First-principles data

* HfO3Sn (space group R3m): DFT-LDA (remark: doubtful: it includes the strain energy of another functional's geometry) formation energy from the elements -2.9 eV/atom
* Al2Ca6O (space group C2/m): MACE-MPA-0 (machine-learned potential) formation energy from the elements -0.8 eV/atom